Calculations on LuGaSn2 [P4/nmm] with HISS (remark: without LO-TO splitting) yield an ω_max(Γ) of 165 1/cm.
With SevenNet-0 (machine-learned potential), we obtain for BaFeSbO6 [P312] (remark: without LO-TO splitting) an ω_max(Γ) of 578 1/cm.